DFT results

At the r²SCAN level, the recoil ejection of HfF from the surface of fluorinated monoclinic HfO<sub>2</sub>(-111) surface with 18.3 F atoms per nm² (kick along the outward surface normal applied to HfF as a unit, bridging ligands included, 4 Hf-O, 3 Hf-F and 1 F-Hf surface bonds, Hf 2.72 Å beneath the topmost atom, 1.31 nm² supercell, T = 0 K) (remark: not checked against measurements) shows a frozen-atom removal energy (to take neutral HfF far away with every atom frozen) of 19.72 eV.
At the r²SCAN level, the recoil ejection of F from the surface of H-capped Si(110) (one H per first-layer Si) functionalized with 9.6 F per nm² by displacement of H (fluorine at a depth of 0.05 Å from the slab's highest atom, attached through 1 F–Si bond, recoiling perpendicularly outward, 0 K, 1.25 nm² cell) (remark: this method missed its lab check on differences between elements' cohesive energies) shows a frozen-atom removal energy (to take neutral F far away with every atom frozen) of 5.64 eV.